Calculated properties

At the r2SCAN+rVV10 on rescaled PBEsol geometries level, the step along [0001] on the (10-10) surface of ruthenium [#194] (unreconstructed, terrace ending in a close pair of planes, one layer high, from the vicinal (3-1-20) surface with terraces 6.7 Å wide, lowest-energy edge termination in PBEsol, whose least coordinated atom is Ru with 7 neighbours) (remark: run without spin, though a magnetic state lies lower; such dipoles came out smaller than the few measured ones) shows a step dipole moment per repeat unit (positive when it reduces the work function) of 0.244 D.
At the r2SCAN+rVV10//rev-vdW-DF2 level, the reaction Ir(EtCp)(chd)* + O* → Ir(cyclo[CH2CHCHCHCHCH])(EtCp)* + OH* on Ir(111) (chd: 1,3-cyclohexadiene) (remark: this method puts whole depositions too far uphill) shows a ΔE_rxn (species adsorbed separately) of -2.65 eV.
According to optB88-vdW//r2SCAN+rVV10, the reaction [C5H7O2]* + Ru(tmm)(CO)3 → [C5H7O2]Ru(tmm)(CO)2* + CO (Ru(tmm)(CO)3 = tricarbonyl(trimethylenemethane)ruthenium) at a full inhibitor layer of acetylacetone (enol) (bound by Hacac + OH* → C5H7O2* + H2O; 3.1 per nm²) on amorphous Ta2O5 with 4.7 OH/nm² (1.27 nm² cell) (remark: not checked against measurements; an unconfirmed saddle; one patch of a glass that a learned potential made; the slab has a lower form) has an E_TS − E(separated reactants) of 1.32 eV and a ΔE‡ (from the adsorbed state) of 2.21 eV.
At the r2SCAN with spin–orbit coupling level, β-PdCu (r2SCAN structure) shows a ⟨v_F⟩ of 6.97 ×10⁵ m/s.
According to r2SCAN-D4//ωB97X-D3(BJ), the gas-phase dissociative electron attachment e⁻ + Cu(acac)(CNMe) → Cu(acac) + CNMe⁻ (as loosely held pieces) (CNMe: methyl isocyanide, acac: acetylacetonato) (remark: not checked against measurements) has a minimum energy thermochemically required for the reaction at 0 K of 2.30 eV.
According to HSE06 on r2SCAN geometries, a Ga atom (bonded to 4 O; 3.32 Å from the defect) at an O vacancy holding two H (charge 0; as two H on metals; the missing O was bonded to 2 In and 1 Zn; nearest metals In at 2.0 Å, In at 2.4 Å, Zn at 3.2 Å, Ga at 3.3 Å and Ga at 3.6 Å) in amorphous InGaZnO4 (remark: such values missed their lab check; a learned potential made the glass; the sign means little, as η is near 1) has a ⁷¹Ga NMR quadrupolar coupling parameter C_Q of -12.7 MHz.
According to r2SCAN-D4/SMD//B3LYP-D4, the aqueous cleavage of the Si-C bond of Si(OH)3-C≡CH (a cluster model of a low-k film, as made or after a plasma) by OH⁻ (3 further explicit waters, etchant at 1 mol/L, associative path) (remark: this method missed its lab check) has an effective activation Gibbs energy at 25 °C (maximum rise above the lowest preceding minimum, reactants included) of 60.8 kJ/mol and a log10(k_Eyring/s⁻¹) per bond at 25 °C with 1 mol/L etchant of 2.1.
At the rev-vdW-DF2 level, the band of the twist of NH2 bonded to two Hf (mixed with the wag of NH2 bonded to two Hf; 4 modes per cell) on aminated monoclinic HfO2(001), with 3.8 bridging NH2 and 3.8 bridging OH per nm² (1.1 nm² cell) (remark: such values missed their lab check in r2SCAN+rVV10) shows an intensity-weighted band center in the harmonic approximation of 667 cm⁻¹.